According to DFT (r2SCAN), fluorine substituting for oxygen in amorphous indium gallium oxide with In:Ga = 3:1 (at an O site originally bonded to Ga at 1.95 Å, In at 2.14 Å, In at 2.26 Å, In at 2.45 Å, Fermi level at the conduction band minimum, against ½F2 and ½O2) (remark: a learned potential made the glass; not checked against measurements; one site in one model; in a larger cell the conduction band may take its electrons; includes a lasting rearrangement of the glass) has a ΔE_f (charge -1) of 2.34 eV. At the HISS level, Cl on O's site in amorphous In-Ga-Zn oxide (In:Ga:Zn = 10:1:1) (mean over sites, Fermi level at the conduction band minimum, against ½Cl2 and ½O2) (remark: a learned potential made the glass; not checked against measurements; the sites that gave a value needn't be typical; some sites trap no further electrons; some of its traps are shallow in r2SCAN, and may ionise in a larger cell) shows a ΔE_f (charge -1) of 2.81 eV. At the rev-vdW-DF2 level, ring-C5 adsorbed on Rh(111) (ring-C5: a ring of bare carbon atoms) (remark: this method missed its lab check) shows an energy of formation from CH4(g) and H2(g) of 10.11 eV. At the r2SCAN+rVV10//rev-vdW-DF2 level, atomic Si adsorbed on Si-terminated tetragonal MoSi2(112) (remark: the same calculation in rev-vdW-DF2 missed its lab check) shows an energy of formation from SiH4(g) and H2(g) of -0.07 eV.